First-principles data

* Al<sub>6</sub>Ca<sub>4</sub>O<sub>13</sub> in No. 217, silver-for-calcium substitution, on 1 of 8 sublattice sites: HSE06 (remark: doubtful: it includes the strain energy of another functional's geometry) substitution energy 7.72 eV
* As<sub>2</sub>CoFePd<sub>2</sub> in No. 115: OFR2 (remark: doubtful) magnetic moment 0.16 μB/atom